Relaxed structures from a DFT study of the etch step *W + *OH + HF(g) → *W-F + H2O(g) (HF turning OH into H2O; once the site has reacted with 1 HF) on W(110), with half a layer of O in threefold hollows (2×1)

They can include metastable forms and reference structures, such as a clean host or a free molecule. Learned potentials proposed many of the starting structures, and made any amorphous part.

A slab (F2O7W64), relaxed in r2SCAN+rVV10 with the first 32 atoms held:
73
Lattice="10.9511 0 0 -3.6504 10.3248 0 0 0 25" pbc="T T F"
W 0.913 1.291 6
W 3.65 1.291 6
W 6.388 1.291 6
W 9.126 1.291 6
W 0 3.872 6
W 2.738 3.872 6
W 5.475 3.872 6
W 8.213 3.872 6
W -0.913 6.453 6
W 1.825 6.453 6
W 4.563 6.453 6
W 7.301 6.453 6
W -1.825 9.034 6
W 0.913 9.034 6
W 3.65 9.034 6
W 6.388 9.034 6
W 0 0 8.235
W 2.738 0 8.235
W 5.476 0 8.235
W 8.213 0 8.235
W -0.913 2.581 8.235
W 1.825 2.581 8.235
W 4.563 2.581 8.235
W 7.301 2.581 8.235
W -1.825 5.162 8.235
W 0.913 5.162 8.235
W 3.65 5.162 8.235
W 6.388 5.162 8.235
W -2.738 7.744 8.235
W 0 7.744 8.235
W 2.738 7.744 8.235
W 5.475 7.744 8.235
W 0.907 1.296 10.493
W 3.637 1.299 10.466
W 6.371 1.304 10.5
W 9.11 1.301 10.454
W -0.011 3.883 10.485
W 2.731 3.889 10.489
W 5.458 3.889 10.521
W 8.191 3.885 10.452
W -0.924 6.465 10.495
W 1.807 6.466 10.455
W 4.553 6.465 10.515
W 7.283 6.469 10.46
W -1.834 9.044 10.501
W 0.903 9.045 10.469
W 3.638 9.045 10.496
W 6.372 9.048 10.457
W 9.927 2.675 12.646
W 5.374 0.113 12.668
W 10.859 0.089 12.661
W 1.785 2.53 12.689
W 4.484 2.617 12.713
W 7.313 2.571 12.694
W 0.882 5.143 12.689
W 3.453 5.242 12.695
W 6.41 5.152 12.711
W 9.003 5.249 12.658
W 0.023 7.727 12.715
W 2.666 7.777 12.668
W 5.494 7.764 12.676
W 8.117 7.844 12.668
W -0.896 10.301 12.717
W 4.579 10.3 12.709
O 0.424 3.486 13.844
O -0.513 6.069 13.845
O 1.335 0.888 13.869
O 6.844 0.913 13.852
O 5.96 3.509 13.851
O -1.401 8.649 13.859
O 4.091 8.647 13.853
F 5.098 6.065 14.103
F 3.488 3.746 14.236

A slab (F2O7W64), relaxed in r2SCAN+rVV10 with the first 32 atoms held:
73
Lattice="10.9511 0 0 -3.6504 10.3248 0 0 0 25" pbc="T T F"
W 0.913 1.291 6
W 3.65 1.291 6
W 6.388 1.291 6
W 9.126 1.291 6
W 0 3.872 6
W 2.738 3.872 6
W 5.475 3.872 6
W 8.213 3.872 6
W -0.913 6.453 6
W 1.825 6.453 6
W 4.563 6.453 6
W 7.301 6.453 6
W -1.825 9.034 6
W 0.913 9.034 6
W 3.65 9.034 6
W 6.388 9.034 6
W 0 0 8.235
W 2.738 0 8.235
W 5.476 0 8.235
W 8.213 0 8.235
W -0.913 2.581 8.235
W 1.825 2.581 8.235
W 4.563 2.581 8.235
W 7.301 2.581 8.235
W -1.825 5.162 8.235
W 0.913 5.162 8.235
W 3.65 5.162 8.235
W 6.388 5.162 8.235
W -2.738 7.744 8.235
W 0 7.744 8.235
W 2.738 7.744 8.235
W 5.475 7.744 8.235
W 0.905 1.301 10.498
W 3.629 1.3 10.456
W 6.375 1.302 10.502
W 9.107 1.304 10.461
W -0.01 3.875 10.494
W 2.727 3.883 10.468
W 5.472 3.885 10.499
W 8.19 3.884 10.458
W -0.926 6.453 10.488
W 1.804 6.467 10.457
W 4.553 6.471 10.502
W 7.282 6.465 10.457
W -1.828 9.039 10.5
W 0.906 9.039 10.485
W 3.638 9.043 10.509
W 6.375 9.048 10.459
W 3.499 5.257 12.617
W 5.37 0.145 12.651
W 10.854 0.082 12.665
W 1.844 2.54 12.724
W 4.469 2.642 12.668
W 7.314 2.58 12.716
W 9.932 2.667 12.66
W 0.918 5.112 12.703
W 6.405 5.155 12.719
W 9.019 5.266 12.652
W -0.003 7.722 12.718
W 2.678 7.74 12.729
W 5.475 7.759 12.674
W 8.127 7.839 12.664
W -0.908 10.307 12.713
W 4.577 10.302 12.711
O 6.833 0.93 13.848
O 0.408 3.471 13.849
O 1.318 0.907 13.858
O 5.878 3.512 13.851
O -0.475 6.027 13.856
O -1.4 8.667 13.865
O 4.125 8.664 13.874
F 5.088 6.005 14.135
F 1.434 8.188 14.327
